According to PBE0@PBE, rubidium silver bismuth chloride in No. 225 (on the lattice of Cs2AgBiCl6) has a calculated energy gap of 3.6 eV.
According to PET-OMat-S (machine-learned potential), Al4 In2 N5 P1 in No. 156 has an elastic stiffness constant C44 of 50.33 GPa, a Poisson's ratio (Hill) of 0.303, an empirical Vickers hardness estimate of 9.180 GPa, a vL (polycrystal) of 6.982 km s⁻¹, a transverse acoustic velocity vT in polycrystalline form of 3.714 km s⁻¹ and an elastic-constant Debye temperature TD of 515.5 K.
According to optPBE-vdW, Mo1 N1 Ta1 in No. 129 has a heat of formation of -0.8 eV per atom.
According to r2SCAN, Al3 As6 Bi1 Ga2 in No. 156 (remark: doubtful: the gap is so narrow that the bands may be inverted) has an electron effective mass m* of 0.73 m_e.